First-principles data

[Sn(C6H5O7)(OH)2(H2O)]- in aqueous media, octahedral, singlet, ligand bound by 1 alcohol O and 2 carboxyl O, protonated at carboxyl O; ligand, in any protonation state: citrate / B3LYP-D4/C-PCM with 12 explicit outer waters / average Sn–O_alc distance 2.074 Å / avg. d(Sn–O_carboxyl) 2.134 Å / average Sn–O(hydroxide) bond length 2.022 Å / Sn–water bond distance (avg.) 2.126 Å / number of hydrogen bonds donated to outer-sphere water molecules 3 / number of solute–outer water hydrogen bonds with the solute as acceptor 8